{"compound": "Ru (0001), bare", "system": "(cyclopentadienyl)tris(dimethylamido)hafnium adsorbed on a full inhibitor layer of butyl(dimethylamino)dimethylsilane (bound by SiMe2(nBu)(NMe2) → SiC8H20N* + ½ H2; 1.9 per nm²), 1.57 nm² supercell", "method": "optB88-vdW//r2SCAN+rVV10", "remark": "not checked against measurements", "energy change on adsorption of the intact molecule (negative if bound) [eV]": -1.03}
{"compound": "pristine TiN(100)", "system": "bis(1-dimethylamino-2-propoxo)copper adsorbed, 1.78 nm² supercell", "method": "r2SCAN+rVV10", "remark": "not checked against measurements; the adsorbed molecule has a nearly broken bond", "energy change on adsorption of the intact molecule (negative if bound) [eV]": -4.40}
{"compound": "Si0.5Ge0.5(100), with OH on each dimer's Si and H on its Ge, on alternate sides of the row", "system": "MoO2Cl2 adsorbed, 1.22 nm² cell", "method": "r2SCAN+rVV10", "remark": "not checked against measurements; a lower, reacted state exists; one random arrangement of the alloy", "energy change on adsorption of the intact molecule (negative if bound) [eV]": -0.92}
{"compound": "θ-TaN(0001) (full NH layer at the lattice positions of the next N)", "system": "Mo(CO)6 adsorbed, 0.89 nm² supercell", "method": "r2SCAN+rVV10", "remark": "not checked against measurements", "energy change on adsorption of the intact molecule (negative if bound) [eV]": -0.46}
{"compound": "Co (0001), bare", "system": "dicarbonyl(cyclopentadienyl)cobalt adsorbed on a full inhibitor layer of (dimethylamino)trimethylsilane (bound by SiMe3(NMe2) → SiC5H14N* + ½ H2; 2.0 per nm²), 1.47 nm² supercell", "method": "rev-vdW-DF2//r2SCAN+rVV10", "remark": "not checked against measurements", "energy change on adsorption of the intact molecule (negative if bound) [eV]": -1.57}
{"compound": "W (110), bare", "system": "WOCl4 adsorbed on a full inhibitor layer of (dimethylamino)trimethylsilane (bound by SiMe3(NMe2) → SiC5H14N* + ½ H2; 2.0 per nm²), less one molecule per cell,, 1.48 nm² supercell", "method": "r2SCAN+rVV10", "remark": "not checked against measurements", "energy change on adsorption of the intact molecule (negative if bound) [eV]": -4.80}
{"compound": "bare Rh(111)", "system": "HfCl4 adsorbed on a full inhibitor layer of butanethiol (bound by BuSH → C4H9S* + ½ H2; 7.0 per nm²), 0.99 nm² cell", "method": "r2SCAN+rVV10", "remark": "not checked against measurements; r2SCAN+rVV10's magnetism here may be an artefact", "energy change on adsorption of the intact molecule (negative if bound) [eV]": -0.31}
{"compound": "Cu (111), bare", "system": "tricarbonyl(1,3-cyclohexadiene)ruthenium adsorbed on a full inhibitor layer of acetic acid (bound by AcOH → C2H3O2* + ½ H2; 6.7 per nm²), less one molecule per cell,, 1.48 nm² supercell", "method": "optB88-vdW//r2SCAN+rVV10", "remark": "not checked against measurements", "energy change on adsorption of the intact molecule (negative if bound) [eV]": -0.79}